With r2SCAN+rVV10, we obtain for the reaction Si-Si + NH3 → Si-NH2 + H-Si of one molecule with one Si-Si bond in Si44O66 model of amorphous SiOₓ with x = 1.5 (at one 2.42 Å bond picked for a low transition state, with the attacked Si bonded to 2 O and 2 Si, and the leaving Si to 2 O and 2 Si at angles of 102°, 111° and 117° to the bond, with the molecule beside it, before it reacts) (remark: the glass is a bond-switching model) a Bader charge of the attacked Si of 2.14 e, a Bader charge of the leaving Si of 1.61 e, a Bader charge of the molecule's N of -1.31 e and a Bader charge of the transferred H of 0.44 e.

With r2SCAN+rVV10, we obtain for the reaction Si-O + NH3 → Si-NH2 + H-O of one molecule with one Si-O bond in amorphous Si36O75H6 cell representing SiO2 with one OH per six silicon atoms (initial adsorbate-free structure, one representative bond, r = 1.61 Å, attacked atom Si (neighbors O ×4), leaving atom O (neighbors Si ×2, bond angle 134°)) (remark: the glass is a bond-switching model) a Bader charge of the attacked Si of 3.27 e and a Bader charge of the leaving O of -1.63 e.

With r2SCAN+rVV10, we obtain for the reaction Si-N + CH3OH → Si-OCH3 + H-N of one molecule with one Si-N bond in hydrogenated amorphous silicon carbonitride (a-SiCN:H, 39 at.% H, Si36N22C28H54 cell) (at one 1.77 Å bond picked for a low transition state, with the attacked Si bonded to 2 N and 2 C, and the leaving N to 1 H and 2 Si at angles of 116° and 118° to the bond, in the product) (remark: the glass is a bond-switching model; the attacked bond doesn't fully break) a Bader charge of the attacked Si of 2.94 e, a Bader charge of the leaving N of -1.62 e, a Bader charge of the molecule's O of -1.38 e and a Bader charge of the transferred H of 0.41 e.

Calculations on the reaction Si-O + HF → Si-F + H-O of one molecule with one Si-O bond in Si40O70 model of amorphous SiOₓ with x = 1.75 (at one 1.63 Å bond picked for a low product, with the attacked Si bonded to 4 O, and the leaving O to 2 Si at an angle of 139° to the bond, at the transition state) with r2SCAN+rVV10 (remark: the glass is a bond-switching model) yield a Bader charge of the attacked Si of 3.27 e, a Bader charge of the leaving O of -1.56 e, a Bader charge of the molecule's F of -0.79 e and a Bader charge of the transferred H of 0.68 e.

With r2SCAN+rVV10, we obtain for the reaction Si-CH3 + H2S → Si-SH + CH4 of one molecule with one Si-CH3 bond in organosilicate glass (SiCOH) with two methyl groups to three Si (modelled as Si27C18O45H54) (at one 1.84 Å bond picked for a low product, with the attacked Si bonded to 3 O and 1 C, and the leaving C to 3 H and 1 Si at angles of 110°, 111° and 111° to the bond, with the molecule beside it, before it reacts) (remark: the glass is a bond-switching model) a Bader charge of the attacked Si of 3.16 e, a Bader charge of the leaving C of -0.77 e, a Bader charge of the molecule's S of 0.04 e and a Bader charge of the transferred H of -0.04 e.

Calculations on the reaction Si-N + H2O → Si-OH + H-N of one molecule with one Si-N bond in glassy Hf2Si2O5N2 (at one 1.78 Å bond picked for a low transition state and for a low product, with the attacked Si bonded to 3 O and 1 N, and the leaving N to 3 Si at angles of 116° and 120° to the bond, before the molecule comes) with r2SCAN+rVV10 (remark: a learned potential made the glass) yield a Bader charge of the attacked Si of 3.21 e and a Bader charge of the leaving N of -2.30 e.

Calculations on the reaction Si-O + HBr → Si-Br + H-O of one molecule with one Si-O bond in amorphous organosilica (SiCOH) with a quarter of its siloxane linkages replaced by Si-CH2-Si (represented by Si32C16O48H32) (at one 1.64 Å bond picked for a low transition state, with the attacked Si bonded to 3 O and 1 C, and the leaving O to 2 Si at an angle of 135° to the bond, before the molecule comes) with r2SCAN+rVV10 (remark: the glass is a bond-switching model) yield a Bader charge of the attacked Si of 3.15 e and a Bader charge of the leaving O of -1.64 e.

With r2SCAN+rVV10, we obtain for the reaction Si-Si + H2 → Si-H + H-Si of one molecule with one Si-Si bond in a-Si:H (10% H, H12Si108 cell) (at one 2.36 Å bond picked as typical, with the attacked Si bonded to 4 Si, and the leaving Si to 4 Si at angles of 88°, 102° and 111° to the bond, at the transition state) (remark: a learned potential made the glass; other bonds change too) a Bader charge of the attacked Si of 0.63 e, a Bader charge of the leaving Si of 0.13 e, a Bader charge of the molecule's attacking H of -0.38 e and a Bader charge of the transferred H of -0.44 e.

With r2SCAN+rVV10, we obtain for the reaction Si-O + H2O → Si-OH + H-O of one molecule with one Si-O bond in glassy Si2N2O (before reaction, with the molecule sitting by one 1.63 Å bond chosen for a low TS, where the attacked Si has bonds to 3 O and 1 N, and the leaving O to 2 Si with a bond angle of 120°) (remark: a learned potential made the glass) a Bader charge of the attacked Si of 3.22 e, a Bader charge of the leaving O of -1.63 e, a Bader charge of the molecule's O of -1.36 e and a Bader charge of the transferred H of 0.69 e.

Calculations on the reaction Si-F + NH3 → Si-NH2 + HF of one molecule with one Si-F bond in amorphous fluorinated silicon oxide (SiOF) with 7 at.% fluorine (simulation cell Si36F8O68) (at one 1.58 Å bond picked for a low transition state, with the attacked Si bonded to F at 1.58, O at 1.60, O at 1.61 and O at 1.62 Å, and the leaving F to Si at 1.58 Å, the 2nd of 2 such, in the product) with r2SCAN+rVV10 (remark: the glass is a bond-switching model) yield a Bader charge of the attacked Si of 3.23 e and a Bader charge of the molecule's N of -1.65 e.

Calculations on the reaction Si-N + H2 → Si-H + H-N of one molecule with one Si-N bond in a-SiOCN (11 at.% H, Si40O40N18C10H14 supercell) (at one 1.74 Å bond picked for a low transition state, with the attacked Si bonded to 1 O, 1 N and 2 C, and the leaving N to 1 H and 2 Si at angles of 113° and 121° to the bond, with the molecule beside it, before it reacts) with r2SCAN+rVV10 (remark: the glass is a bond-switching model) yield a Bader charge of the attacked Si of 2.99 e, a Bader charge of the leaving N of -1.97 e, a Bader charge of the molecule's attacking H of 0.00 e and a Bader charge of the transferred H of 0.00 e.

With r2SCAN+rVV10, we obtain for the reaction Si-O + H2 → Si-H + H-O of one molecule with one Si-O bond in low-k organosilicate glass (SiCOH) with a 1:3 CH3:Si ratio (Si30C10O55H30 supercell) (at one 1.63 Å bond picked for a low product, with the attacked Si bonded to 3 O and 1 C, and the leaving O to 2 Si at an angle of 145° to the bond, in the product) (remark: the glass is a bond-switching model) a Bader charge of the attacked Si of 3.01 e, a Bader charge of the leaving O of -1.48 e, a Bader charge of the molecule's attacking H of -0.66 e and a Bader charge of the transferred H of 0.66 e.

Calculations on the reaction Si-O + H2O → Si-OH + H-O of one molecule with one Si-O bond in glassy Y2Si2O7 (at one 1.7 Å bond picked for a low product, with the attacked Si bonded to 4 O, and the leaving O to 2 Si and 1 Y at angles of 128° and 139° to the bond, with the molecule beside it, before it reacts) with r2SCAN+rVV10 (remark: a learned potential made the glass; other bonds change too) yield a Bader charge of the attacked Si of 3.23 e, a Bader charge of the leaving O of -1.65 e, a Bader charge of the molecule's O of -1.35 e and a Bader charge of the transferred H of 0.64 e.

With r2SCAN+rVV10, we obtain for the reaction Si-H + H2O → Si-OH + H2 of one molecule with one Si-H bond in amorphous hydrogenated silicon carbide (a-SiC:H) containing 42 at.% hydrogen (Si40C44H60 model) (at one 1.48 Å bond picked as typical, with the attacked Si bonded to H at 1.48, C at 1.87, C at 1.89 and C at 1.90 Å, and the leaving H to 1 Si, at the transition state) (remark: the glass is a bond-switching model; other bonds change too) a Bader charge of the attacked Si of 2.72 e, a Bader charge of the leaving H of -0.65 e, a Bader charge of the molecule's O of -1.37 e and a Bader charge of the transferred H of 0.64 e.

Calculations on the reaction Si-N + H2O → Si-OH + H-N of one molecule with one Si-N bond in amorphous SiBCN with 8% H (modelled as Si28B24N54C8H10) (at one 1.86 Å bond picked for a low transition state, with the attacked Si bonded to 3 N and 1 C, and the leaving N to 3 Si at angles of 107° and 119° to the bond, with the molecule beside it, before it reacts) with r2SCAN+rVV10 (remark: the glass is a bond-switching model) yield a Bader charge of the attacked Si of 2.96 e, a Bader charge of the leaving N of -2.25 e, a Bader charge of the molecule's O of -1.38 e and a Bader charge of the transferred H of 0.65 e.

Calculations on the reaction Si-N + H2 → Si-H + H-N of one molecule with one Si-N bond in Si44N62H26 supercell representing amorphous SiN:H with 20 at% H (single representative site, initially r(Si–N) = 1.71 Å, 4 N on the attacked Si, 3 Si on the leaving N, angles to the bond 111°/131°, final state (FS)) with r2SCAN+rVV10 (remark: the glass is a bond-switching model; the attacked bond doesn't fully break) yield a Bader charge of the attacked Si of 2.98 e, a Bader charge of the leaving N of -2.06 e, a Bader charge of the molecule's attacking H of -0.68 e and a Bader charge of the transferred H of 0.46 e.

Calculations on the reaction Si-N + H2O → Si-OH + H-N of one molecule with one Si-N bond in hydrogenated silicon-rich silicon nitride (SRN, a-SiN:H, H atomic fraction 13%) represented by Si52N56H16 (at one 1.75 Å bond picked for a low transition state, with the attacked Si bonded to 3 N and 1 Si, and the leaving N to 1 H and 2 Si at angles of 109° and 123° to the bond, with the molecule beside it, before it reacts) with r2SCAN+rVV10 (remark: the glass is a bond-switching model) yield a Bader charge of the attacked Si of 2.69 e, a Bader charge of the leaving N of -1.97 e, a Bader charge of the molecule's O of -1.24 e and a Bader charge of the transferred H of 0.60 e.

Calculations on the reaction Si-O + HBr → Si-Br + H-O of one molecule with one Si-O bond in PSG with a 1:8 P:Si atomic ratio (modeled as Si32P4O74) (transition state for one 1.63 Å Si–O bond chosen for a low TS energy, attacked Si bonded to 4 O, leaving O bonded to 2 Si with a bond angle of 126°) with r2SCAN+rVV10 (remark: the glass is a bond-switching model; the attacked bond doesn't fully break) yield a Bader charge of the attacked Si of 3.22 e, a Bader charge of the leaving O of -1.55 e, a Bader charge of the molecule's Br of -0.63 e and a Bader charge of the transferred H of 0.61 e.

With r2SCAN+rVV10, we obtain for the reaction Si-N + NH3 → Si-NH2 + H-N of one molecule with one Si-N bond in hydrogenated amorphous silicon carbonitride (a-SiCN:H, 21 at.% H, Si46N32C26H28 cell) (at one 1.79 Å bond picked for a low transition state and for a low product, with the attacked Si bonded to 1 H and 3 N, and the leaving N to 3 Si at angles of 89° and 120° to the bond, with the molecule beside it, before it reacts) (remark: the glass is a bond-switching model) a Bader charge of the attacked Si of 3.01 e, a Bader charge of the leaving N of -2.26 e, a Bader charge of the molecule's N of -1.40 e and a Bader charge of the transferred H of 0.50 e.

Calculations on the reaction Si-N + H2O → Si-OH + H-N of one molecule with one Si-N bond in glassy Si4O5N2 (at one 1.73 Å bond picked as typical, with the attacked Si bonded to 2 O and 2 N, and the leaving N to 3 Si at angles of 107° and 129° to the bond, with the molecule beside it, before it reacts) with r2SCAN+rVV10 (remark: a learned potential made the glass; other bonds change too) yield a Bader charge of the attacked Si of 3.18 e, a Bader charge of the leaving N of -2.32 e, a Bader charge of the molecule's O of -1.31 e and a Bader charge of the transferred H of 0.68 e.

Calculations on the reaction Si-O + H2O → Si-OH + H-O of one molecule with one Si-O bond in BSG oxide with a 4:15 B-to-Si atomic ratio (simulation cell Si30B8O72) (encounter complex before reaction at one typical 1.62 Å bond, first shell of attacked Si: 4 O, of departing O: 2 Si, angle at O 136°) with r2SCAN+rVV10 (remark: the glass is a bond-switching model) yield a Bader charge of the attacked Si of 3.28 e, a Bader charge of the leaving O of -1.63 e, a Bader charge of the molecule's O of -1.26 e and a Bader charge of the transferred H of 0.62 e.

Calculations on the reaction Si-O + HF → Si-F + H-O of one molecule with one Si-O bond in glassy Al2SiO5 (TS structure for a 1.63 Å scissile bond chosen as representative, where the attacked silicon has 4 O ligands and the leaving oxygen binds 2 Si at 170° to the bond) with r2SCAN+rVV10 (remark: a learned potential made the glass; other bonds change too; the highest of 2 saddles) yield a Bader charge of the attacked Si of 3.24 e, a Bader charge of the leaving O of -1.49 e, a Bader charge of the molecule's F of -0.86 e and a Bader charge of the transferred H of 0.66 e.

Calculations on the reaction Si-O + H2O → Si-OH + H-O of one molecule with one Si-O bond in glassy SiO2 (initial adsorbate-free structure, one representative bond, r = 1.62 Å, attacked atom Si (neighbors O ×4), leaving atom O (neighbors Si ×2, bond angle 128°)) with r2SCAN+rVV10 (remark: a learned potential made the glass) yield a Bader charge of the attacked Si of 3.27 e and a Bader charge of the leaving O of -1.63 e.

With r2SCAN+rVV10, we obtain for the reaction Si-O + HCl → Si-Cl + H-O of one molecule with one Si-O bond in a-SiOC (9 at.% C, H-free, Si42C10O64 supercell) (encounter complex before reaction at one typical 1.63 Å bond, first shell of attacked Si: 4 O, of departing O: 2 Si, angle at O 134°) (remark: the glass is a bond-switching model) a Bader charge of the attacked Si of 3.26 e, a Bader charge of the leaving O of -1.64 e, a Bader charge of the molecule's Cl of -0.45 e and a Bader charge of the transferred H of 0.43 e.